DFT results

r2SCAN meta-GGA predicts that trigonal MgSnF₆ (magnesium hexafluorostannate) (space group P312, no. 149) has a Hill shear modulus of 37.21 GPa, an isotropic Young's modulus in the Voigt–Reuss–Hill (VRH) scheme of 91.36 GPa, a C11 of 83.58 GPa, a C12 of 30.76 GPa and a C13 of 40.97 GPa.

DFT (PBEsol) predicts that monoclinic Sn₅SSe₄ (space group C2/m, no. 12) has a Hill shear modulus of 31.92 GPa, an isotropic Young's modulus in the Voigt–Reuss–Hill (VRH) scheme of 80.64 GPa, a Poisson's ratio (Voigt–Reuss–Hill average) of 0.263, a polycrystalline longitudinal sound velocity of 4.045 km/s, a S-wave velocity of the polycrystalline material of 2.294 km/s and a θD from the mean sound velocity of 257.1 K.

MEAM (force field) gives Cr3FeCo4 (space group I4/mmm) a Hill shear modulus of 49.42 GPa, an isotropic Young's modulus in the Voigt–Reuss–Hill (VRH) scheme of 137.1 GPa, a Poisson's ratio (Voigt–Reuss–Hill average) of 0.387, a polycrystalline longitudinal sound velocity of 5.719 km/s, a S-wave velocity of the polycrystalline material of 2.456 km/s and a θD from the mean sound velocity of 367.8 K.

PET-OMat-S (machine-learned potential) gives orthorhombic YPdMn (space group Pmma, no. 51) (remark: not the ground state; doubtful: it relaxed to a cell whose proportions differ from the given one's by over 8%) a Hill shear modulus of 29.77 GPa, an isotropic Young's modulus in the Voigt–Reuss–Hill (VRH) scheme of 78.50 GPa, a Poisson's ratio (Voigt–Reuss–Hill average) of 0.319, a polycrystalline longitudinal sound velocity of 4.036 km/s, a S-wave velocity of the polycrystalline material of 2.083 km/s and a θD from the mean sound velocity of 255.0 K.

PET-MAD-S 1.6 (machine-learned potential) gives monoclinic Sc₆PAs₅ (space group C2/m, no. 12) a Hill shear modulus of 61.16 GPa, an isotropic Young's modulus in the Voigt–Reuss–Hill (VRH) scheme of 150.0 GPa, a Poisson's ratio (Voigt–Reuss–Hill average) of 0.227, a polycrystalline longitudinal sound velocity of 6.133 km/s, a S-wave velocity of the polycrystalline material of 3.646 km/s and a θD from the mean sound velocity of 440.5 K.

PET-OMat-S (machine-learned potential) gives orthorhombic PrBiSe₃ (space group Cmcm, no. 63) a Hill shear modulus of 22.29 GPa, an isotropic Young's modulus in the Voigt–Reuss–Hill (VRH) scheme of 59.23 GPa, a Poisson's ratio (Voigt–Reuss–Hill average) of 0.328, a polycrystalline longitudinal sound velocity of 3.591 km/s, a S-wave velocity of the polycrystalline material of 1.815 km/s and a θD from the mean sound velocity of 197.6 K.

SevenNet-l3i5 (machine-learned potential) gives MgLa2Co2 (space group Cmmm) a Hill shear modulus of 9.10 GPa, an isotropic Young's modulus in the Voigt–Reuss–Hill (VRH) scheme of 25.56 GPa, a Poisson's ratio (Voigt–Reuss–Hill average) of 0.404, a polycrystalline longitudinal sound velocity of 3.087 km/s, a S-wave velocity of the polycrystalline material of 1.241 km/s and a θD from the mean sound velocity of 145.9 K.

PET-OMat-S (machine-learned potential) gives hexagonal Hf₆SnBi₂ (space group P6̄2m, no. 189) a Hill shear modulus of 29.53 GPa, an isotropic Young's modulus in the Voigt–Reuss–Hill (VRH) scheme of 81.09 GPa, a C11 of 146.3 GPa, a C12 of 97.57 GPa, a C13 of 89.88 GPa and a C33 of 119.5 GPa.

MACE-MPA-0 (machine-learned potential) gives Ca2AuO2I (space group R-3m) a Hill shear modulus of 22.02 GPa, an isotropic Young's modulus in the Voigt–Reuss–Hill (VRH) scheme of 58.47 GPa, a C11 of 90.74 GPa, a C12 of 46.28 GPa, a C13 of 31.85 GPa and a C33 of 106.5 GPa.

DFT (PBEsol) predicts that hexagonal RePt₃ (space group P6₃/mmc, no. 194) has a Hill shear modulus of 117.3 GPa, an isotropic Young's modulus in the Voigt–Reuss–Hill (VRH) scheme of 313.3 GPa, a C11 of 490.0 GPa, a C12 of 236.6 GPa, a C13 of 216.1 GPa and a C33 of 535.3 GPa.

MACE-MPA-0 (machine-learned potential) predicts that Zr8NiRuGa2 (space group P422) has a Hill shear modulus of 36.00 GPa, an isotropic Young's modulus in the Voigt–Reuss–Hill (VRH) scheme of 96.75 GPa, a C11 of 155.2 GPa, a C12 of 100.8 GPa, a C13 of 71.46 GPa and a C33 of 138.7 GPa.

DFT (PBEsol) gives rhombohedral SrCdS₂O₈ (space group R3̄, no. 148) a Hill shear modulus of 29.02 GPa, an isotropic Young's modulus in the Voigt–Reuss–Hill (VRH) scheme of 75.33 GPa, a C11 of 109.1 GPa, a C12 of 51.31 GPa and a C13 of 44.28 GPa.